{"formula": "Ta2AsP", "sg": "Imm2", "case": "Imm2 order with 50% unlike pairs", "xc": "MS-B86bl", "remark": "doubtful: it includes the strain energy of another functional's geometry", "energy measured from that of the Imm2 ordering with an unlike-pair fraction of 17% [meV per atom]": -2.987}